1. BeCd3S2Se2 (R3m): PBEsol bulk modulus 60 GPa
2. PbSn2HgS4 (P2/m): PET-OMAD-S (machine-learned potential) bulk modulus 61 GPa
3. TiMnPt2 (P4/mmm): PET-OMat-S (machine-learned potential) bulk modulus 186 GPa
4. Li7Al (P-1): r2SCAN bulk modulus 19 GPa
5. hexagonal-diamond germanium (P63/mmc): PBEsol bulk modulus 66 GPa [experimental value: Ge (Fd-3m): bulk modulus = 77 GPa (298 K)]
6. ZnGd3O (R-3m): r2SCAN bulk modulus 80 GPa
7. HfZr2NbTe8 (P2/m): r2SCAN+D3(BJ) bulk modulus 28 GPa
8. Na2YAsO4 (P2/m): PBEsol bulk modulus 94 GPa